DFT results

| Compound | System | Method | Remark | Thermochemical threshold at 0 K [eV] |
|---|---|---|---|---|
| electron-impact ion-pair formation from gas-phase N2H2 giving N2H⁺ and H⁻ | parent molecule: diazene | r²SCAN-D4//ωB97X-D3(BJ) | not checked against measurements | 10.28 |
| the gas-phase dissociative ionization e⁻ + As(CF3)3 → As(CF3)2⁺ (rearranged) + CF3 + 2 e⁻ | - | B2GP-PLYP-D3(BJ)//ωB97X-D3(BJ) | not checked against measurements | 11.48 |
| the gas-phase ion-pair formation e⁻ + AlH(NEt2) → Al(NEt2)⁺ + H⁻ + e⁻ | - | CCSD(T)//ωB97X-D3(BJ) | not checked against measurements | 8.74 |
| the gas-phase dissociative ionization e⁻ + PtBr2(CO) → PtBr(CO)⁺ + Br + 2 e⁻ | - | r²SCAN-D4//ωB97X-D3(BJ) | not checked against measurements | 12.02 |
| the gas-phase ion-pair formation e⁻ + PH2F → PH2⁺ + F⁻ + e⁻ | - | CCSD(T)//ωB97X-D3(BJ) | not checked against measurements | 11.15 |
| gas-phase ion-pair formation e⁻ + Au(CNMe) → Au⁺ + CNMe⁻ (as loosely held pieces) + e⁻ | CNMe: methyl isocyanide | CCSD(T)//ωB97X-D3(BJ) | not checked against measurements | 10.29 |
| loss of H⁻ from TeHCl on gas-phase electron attachment to leave neutral TeCl | - | r²SCAN-D4//ωB97X-D3(BJ) | not checked against measurements | 1.84 |
| the gas-phase dissociative electron attachment e⁻ + Zr(NH2)(NMe2)2 → Zr(NH2)(NMe2)⁻ + NMe2 | - | ωB97M-V//ωB97X-D3(BJ) | not checked against measurements | 3.48 |
| dissociative electron attachment to gas-phase SeO2(OH)2 forming OH⁻ and SeO2(OH) | - | B2GP-PLYP-D3(BJ)//ωB97X-D3(BJ) | not checked against measurements | 1.04 |
| dissociative (e, 2e) ionization of an isolated GeH2(CO) molecule into free CO and the loosely bound complex GeH2⁺ | - | CCSD(T)//ωB97X-D3(BJ) | not checked against measurements | 9.51 |
| dissociative electron ionisation of an isolated C2H6 molecule giving neutral C2H5, H⁺ and 2 outgoing electrons | parent molecule: ethane | B2GP-PLYP-D3(BJ)//ωB97X-D3(BJ) | this method's mean absolute error is over its lab check's limit | 17.76 |
| gas-phase dissociative electron attachment e⁻ + ZnEt(OSiH3) → Zn(OSiH3)⁻ + C2H5 | - | r²SCAN-D4//ωB97X-D3(BJ) | not checked against measurements | 0.74 |
| gas-phase dissociative ionization e⁻ + InMe(O2CH) → InMe + O2CH⁺ (rearranged) + 2 e⁻ | - | B2GP-PLYP-D3(BJ)//ωB97X-D3(BJ) | not checked against measurements | 10.46 |
| the gas-phase dissociative ionization e⁻ + Pt(CO)2(PF3) → Pt(CO)(PF3)⁺ + CO + 2 e⁻ | - | B2GP-PLYP-D3(BJ)//ωB97X-D3(BJ) | not checked against measurements | 10.02 |
| the gas-phase dissociative ionization e⁻ + ScH(NHMe)2 → Sc(NHMe)2⁺ + H + 2 e⁻ | - | B2GP-PLYP-D3(BJ)//ωB97X-D3(BJ) | not checked against measurements | 8.61 |
| gas-phase dissociative ionization e⁻ + SiMe2(CF3) → SiMe2 + CF3⁺ + 2 e⁻ | - | r²SCAN-D4//ωB97X-D3(BJ) | not checked against measurements | 11.93 |
| reaction IrO2Br(g) + e⁻ → IrO2⁻(g) + Br(g) | - | ωB97M-V//ωB97X-D3(BJ) | not checked against measurements | -0.71 |
| gas-phase ion-pair formation e⁻ + LaEtCl2 → LaEtCl⁺ + Cl⁻ + e⁻ | - | r²SCAN-D4//ωB97X-D3(BJ) | not checked against measurements | 7.02 |
| gas-phase dissociative electron attachment e⁻ + IrCp(PF3) → IrCp + PF3⁻ | - | r²SCAN-D4//ωB97X-D3(BJ) | not checked against measurements; a ground state's spin is unsure | 3.25 |
| gas-phase ion-pair formation e⁻ + IrCp(NH3) → Ir(NH3)⁺ + Cp⁻ + e⁻ | - | PBE0-D3(BJ)//ωB97X-D3(BJ) | not checked against measurements | 8.63 |
| electron-impact ion-pair formation from gas-phase InCl2(NH2) giving InCl(NH2)⁺ and Cl⁻ | - | B2GP-PLYP-D3(BJ)//ωB97X-D3(BJ) | not checked against measurements | 7.71 |
| electron-impact ion-pair formation from gas-phase SnCl2Br2 giving SnClBr2⁺ and Cl⁻ | - | CCSD(T)//ωB97X-D3(BJ) | not checked against measurements | 8.36 |
| dissociative electron ionisation of an isolated TaHF2 molecule giving neutral TaHF, F⁺ and 2 outgoing electrons | - | PBE0-D3(BJ)//ωB97X-D3(BJ) | not checked against measurements; a ground state's spin is unsure | 24.22 |
| dissociative electron ionisation of an isolated InF(OH) molecule into In(OH)⁺, atomic fluorine and 2 outgoing electrons | - | PBE0-D3(BJ)//ωB97X-D3(BJ) | not checked against measurements | 11.79 |
| the gas-phase dissociative electron attachment e⁻ + SiHClI → SiHI⁻ + Cl | - | CCSD(T)//ωB97X-D3(BJ) | not checked against measurements | 1.77 |
| gas-phase dissociative electron attachment e⁻ + GaMe2(GeH3) → GaMe2⁻ + GeH3 | - | CCSD(T)//ωB97X-D3(BJ) | not checked against measurements | 1.89 |
| gas-phase ion-pair formation e⁻ + Mo(NtBu)Cl2 → MoCl2⁻ + NtBu⁺ (rearranged) + e⁻ | - | B2GP-PLYP-D3(BJ)//ωB97X-D3(BJ) | not checked against measurements | 8.93 |
| loss of H⁻ from (SiH3)2O on gas-phase electron attachment to leave neutral SiH2(OSiH3) | - | ωB97M-V//ωB97X-D3(BJ) | not checked against measurements | 3.21 |
| gas-phase dissociative ionization e⁻ + AlCl2(NEtMe) → AlCl(NEtMe)⁺ (rearranged) + Cl + 2 e⁻ | - | PBE0-D3(BJ)//ωB97X-D3(BJ) | not checked against measurements | 11.59 |
| gas-phase reaction e + Cu(O2CH) → Cu⁺ + O2CH + 2e | - | r²SCAN-D4//ωB97X-D3(BJ) | not checked against measurements | 11.59 |
| gas-phase dissociative ionization e⁻ + HfCp2(OMe) → HfCp2⁺ + OCH3 + 2 e⁻ | - | B2GP-PLYP-D3(BJ)//ωB97X-D3(BJ) | not checked against measurements | 10.44 |
| the gas-phase dissociative electron attachment e⁻ + MnBr(CO)4 → Mn(CO)4 + Br⁻ | - | PBE0-D3(BJ)//ωB97X-D3(BJ) | not checked against measurements; a ground state's spin is unsure | -0.03 |